Simulation summary

Crystal, Symmetry, Case, Method, Remark, Result
tetragonal VPdNi6, P4/mmm, "neutral Pd vacancy (Vac(Pd)), supercell of 32 atoms", r2SCAN meta-GGA, doubtful, mean outward shift of the defect site's first shell of neighbours -0.081 Å; largest shift of a host atom 0.107 Å
NaBiTi2O6, P4mm, "neutral Na vacancy, 40-atom cell", vdW-DF2, doubtful, net spin moment of the cell 0.102 μB; largest spin moment on one atom 0.007 μB
orthorhombic Sr3PbTe4, Pmmm, "neutral H interstitial (H(i)), supercell of 32 atoms", HSE06 hybrid DFT, -, calculated widest gap near the Fermi level 1.180 eV; calculated gap between filled and empty levels 1.180 eV; net spin moment of the cell 1 μB; largest spin moment on one atom 0.319 μB
monoclinic V2Se3, P2_1/m, "(0 1 0) facet, 6.5 Å slab", PET-OMat-S (machine-learned potential), -, surface energy 0.59 J/m²
tetragonal Nb8Mn, I4/mmm, "(1 0 0) facet, 4.8 Å slab", HSE06 hybrid DFT, -, work function 3.61 eV
tetragonal WMn2Si, P4/mmm, "Al replacing Si (Al(Si)), substituted fraction x = 1/8", DFT-LDA, -, calculated gap between filled and empty levels 0.000 eV
Zr4Ta2Si5, C2/m, -, r2SCAN meta-GGA, -, density of states within about 0.4 eV of the Fermi level 0.428 states/eV per atom; shear modulus (Hill average) 48.79 GPa; Young's modulus (Hill average) 126.2 GPa; Poisson's ratio (Hill average) 0.293; longitudinal speed of sound in a polycrystal 5.018 km/s; transverse speed of sound in a polycrystal 2.715 km/s
hexagonal BaAuO2, P6_3/mmc, "(11-20) facet, 6.3 Å slab", HSE06 hybrid DFT, doubtful: it includes the strain energy of another functional's geometry, surface energy 0.30 J/m²
tetragonal Sr2Pd5P2, P4/mmm, "neutral P vacancy (V(P)), 36-atom supercell, referenced to the pure elements", r2SCAN meta-GGA, -, formation energy 1.65 eV
Sc2RuZn4, P4/nmm, -, r2SCAN meta-GGA, -, density of states within about 0.4 eV of the Fermi level 0.245 states/eV per atom
monoclinic HfTe3, P2_1/m, "S replacing Te (S(Te)) (site 1 of 3), substituted fraction x = 1/24", MACE-MPA-0 (machine-learned potential), doubtful: it includes the strain energy of another functional's geometry, substitution energy -0.60 eV
Ru2OsP12, P1, -, DFT (PBEsol), -, bulk modulus 167 GPa